Simulation summary

1. LaRh2P2 [P4/nmm, No. 129]: r2SCAN meta-GGA near-Fermi-level density of states (DOS, window half-width ≈ 0.2 eV) 0.549 states/eV per atom